DFT results

Within HSE06@PBE, vacancy-ordered double perovskite rubidium hexachloroplatinate is found to have a calculated band gap of 3.2 eV.